Calculated properties

Formula & Symmetry & System & Functional & Remark & Result \\
\hline
Rb2TiBr6 & Fm-3m & Sb substituting for Ti, 1 in 4 & hybrid DFT (HSE06) & doubtful & calculated width of the largest electronic gap close to E$_{F}$ 0.889 eV \\
Ti$_{2}$TaAl$_{3}$ (010) surface & Cmmm & slab thickness = 17.8 Å & PET-OMAD-S (machine-learned potential) & - & surface energy per unit area 1.73 J m⁻² \\
AuCu$_{4}$Ag$_{2}$In$_{2}$ & C2/m & - & DFT (r2SCAN) & - & avg. distance from Ag to its 12 NNs 2.838 Å; avg. distance from Cu to its 12 NNs 2.817 Å \\
Pd5In2Ge & Pbam & Zn substituting for In, 1 in 8 & N12 & doubtful: it includes the strain energy of another functional's geometry & substitution energy 0.10 eV \\
MgTiAu4 & Cmmm & - & hybrid DFT (HSE06) & doubtful: it includes the strain energy of another functional's geometry & formation energy per atom -0.49 eV atom⁻¹ \\
Sr$_{4}$Sn$_{4}$O$_{11}$ & Pm & - & DFT-PBEsol & - & calculated width of the largest electronic gap close to E$_{F}$ 0.705 eV; calculated gap between the highest occupied and lowest unoccupied levels 0.000 eV \\
Ti$_{2}$GaN & P6$_{3}$/mmc & - & DFT-PBEsol & - & density of states within about 0.4 eV of the Fermi energy 0.428 states/eV per atom \\
Y$_{2}$PdPtAs$_{2}$ & Pmc2$_{1}$ & - & DFT (r2SCAN) & - & volumetric mass density 8.658 g/cm^3; average nearest-neighbor distance 2.666 Å; unit-cell edge length a 4.291 Å; b 7.402 Å; lattice parameter c 7.598 Å; avg. distance from Pt to its 3 NNs 2.489 Å \\